Simulation summary

compound	case	method	remark	result
Al(CH3CH(CH2)CH3)2(acac)* → Al(CH3CH(CH2)CH3)2* + acac* on the Al/Ir-terminated IrAl(110) surface	acac: acetylacetonate	r2SCAN+rVV10//rev-vdW-DF2	the same calculation in rev-vdW-DF2 missed its lab check; an earlier saddle may be higher; no saddle, and the path may rise further	ΔE_max of the proposed path vs. adsorbed reactant 0.38 eV; peak energy of the proposed reaction pathway with respect to the gaseous reactant -1.90 eV
reaction Al(CH3CH(CH2)CH3)3* → Al(CH3CH(CH2)CH3)2* + CH3CH(CH2)CH3* on Al-terminated θ-CuAl2(001) precovered with 1.6 CH3CH(CH2)CH3 per nm²	1.83 nm² surface supercell	optB88-vdW//rev-vdW-DF2	the same calculation in rev-vdW-DF2 missed its lab check on clean surfaces' barriers; the layer rearranges into a lower form than its reference; an adsorbed state may be short-lived; it may split as it lands; counts from the reactant's rearranged layer; the top may be too high, as its layer is in a higher form than the reactant's; no saddle, as the path falls straight to the products	ΔE_max of the proposed path vs. adsorbed reactant 0.25 eV
decomposition of adsorbed Co(CO)2 to adsorbed Co(CO) and adsorbed CO on Co/Si-terminated CoSi2(110)	-	optB88-vdW//rev-vdW-DF2	the same calculation in rev-vdW-DF2 missed its lab check; no saddle was found on the path	ΔE_max of the proposed path vs. adsorbed reactant 0.22 eV
loss of one O atom from adsorbed WOCl2 to the W(110) surface, leaving WCl2* and O*	-	r2SCAN+rVV10//rev-vdW-DF2	the same calculation in rev-vdW-DF2 missed its lab check; no saddle, as the path falls straight to the products	ΔE_max of the proposed path vs. adsorbed reactant 0.29 eV